Simulation summary

Within DFT (LDA), CaCdGe (P4/nmm) is found to have a density of electronic states g(E) within roughly 0.4 eV on either side of the Fermi level of 0.254 states/eV per atom.
Within WC, AuSn (I4/mmm) is found to have a density of electronic states g(E) within roughly 0.4 eV on either side of the Fermi level of 0.451 states/eV per atom.